Pd2ScHg [Fm-3m], on the lattice of Pd2AuHg by DFT-PBE (remark: doubtful) → average Fermi velocity 5.974 10⁵ m/s
wurtzite MnTe, at 3 GPa by DFT-PBE → average Fermi velocity 1.753 10⁵ m/s, largest single-site spin moment (m_max) 4.306 Bohr magnetons, enthalpy relative to the zinc-blende phase 0.440 meV/atom; vs experimental value: MnTe (NiAs type, P63/mmc) at ambient pressure: ordered moment 5 μB (for Mn)
ZrMoN2 [No. 164], +1% biaxial strain in the (11-20) plane by optB86b-vdW (remark: doubtful) → average Fermi velocity 3.431 10⁵ m/s
HfSiCSn [Pmm2] by DFT-PBEsol (remark: doubtful) → average Fermi velocity 3.268 10⁵ m/s
In2SbBi [No. 99], at 1.5 GPa by LAK (remark: doubtful) → average Fermi velocity 7.214 10⁵ m/s
L12 Ti3Au by DFT-r2SCAN (remark: doubtful) → average Fermi velocity 1.732 10⁵ m/s
CoAl3 [No. 221], +3% uniaxial strain along [111] by DFT-PBE (remark: doubtful) → average Fermi velocity 5.406 10⁵ m/s
WMoN2 [No. 156] by DFT-PBE (remark: doubtful: the k-mesh, or the interpolation on it, may be too coarse) → average Fermi velocity 3.552 10⁵ m/s
delafossite PdCoO2 [No. 166] by DFT (LDA) → average Fermi velocity 5.127 10⁵ m/s
Li2InSb [No. 123], +2.4% biaxial strain in the (001) plane by PBE+D3(BJ) (remark: doubtful) → average Fermi velocity 9.045 10⁵ m/s
Hg2SSe [Amm2], on the lattice of Pb2SSe by DFT (LDA) → average Fermi velocity 2.894 10⁵ m/s
FeCoPdNi [Pmmm], +3% biaxial strain in the (100) plane, other dimensions held by DFT-r2SCAN (remark: doubtful) → average Fermi velocity 4.871 10⁵ m/s